Simulation summary

We ran r2SCAN meta-GGA on an O atom (bonded to 1 In and 2 Zn; to 1 In and 3 Zn without the defect; 2.36 Å from the defect) at an O vacancy (charge +2; the missing O was bonded to 1 Ga and 3 Zn; nearest metals Zn at 2.1 Å, Zn at 2.1 Å, Ga at 2.1 Å, Zn at 2.3 Å and Ga at 3.1 Å) in amorphous-phase InGaZnO4 (remark: such values missed their lab check; a learned potential made the glass) and found that its quadrupole coupling C_Q of ¹⁷O is 2.91 MHz and its field-gradient asymmetry η is 0.71.